DFT results

## Y2FeCrO6 (P21/c), gap: own, wavelength: 589, thickness: 500
r2SCAN+U with independent particles and r2SCAN+U's gap, at long wavelengths results
static refractive index in the independent-particle approximation: 2.28
static birefringence Δn (IPA): 0.058

## inverse spinel NiFe2O4 (Imma), gap: HSE06, wavelength: 589, thickness: 500
r2SCAN+U with independent particles and HSE06's gap, at long wavelengths results
static refractive index in the independent-particle approximation: 2.26
static birefringence Δn (IPA): 0.070
measured: NiFe2O4 (trevorite, Fd-3m): refractive index 2.3 (at 589 nm)

## Tl2Ti4O9 (C2/m), gap: HSE06, wavelength: 589, thickness: 500
r2SCAN with independent particles and HSE06's gap, at long wavelengths results
static refractive index in the independent-particle approximation: 2.25
static birefringence Δn (IPA): 0.101

## MgGa2SnN4 (I-42m), gap: HSE06, wavelength: 532, thickness: 500
r2SCAN with independent particles and HSE06's gap, at long wavelengths results
static refractive index in the independent-particle approximation: 2.28
static birefringence Δn (IPA): 0.011

## Sr2Ca2Bi2O (I4/mmm), gap: HSE06, wavelength: 248, thickness: 500
r2SCAN with independent particles and HSE06's gap, at long wavelengths results
static refractive index in the independent-particle approximation: 2.86
static birefringence Δn (IPA): 0.097

## murdochite-type Ni6MnO8 (Fm-3m), gap: own, wavelength: 589, thickness: 200
r2SCAN+U with independent particles and r2SCAN+U's gap, at long wavelengths results
static refractive index in the independent-particle approximation: 2.35
static birefringence Δn (IPA): 0.006

## rock-salt ZnS (Fm-3m), gap: HSE06, wavelength: 633, thickness: 500
r2SCAN with independent particles and HSE06's gap, at long wavelengths results
static refractive index in the independent-particle approximation: 2.82
static birefringence Δn (IPA): 0.000
measured: ZnS (wurtzite, P63mc): size of the birefringence 0.004 (single crystal, at 1400 nm); ZnS (β, F-43m): refractive index 2.3 (300 K)

## Mn3O4 (I4_1/amd), gap: HSE06, wavelength: 193, thickness: 500
r2SCAN+U with independent particles and HSE06's gap, at long wavelengths results
static refractive index in the independent-particle approximation: 2.16
static birefringence Δn (IPA): 0.324
measured: refractive index 2.46, size of the birefringence 0.31 (hausmannite, at 589 nm, uniaxial negative)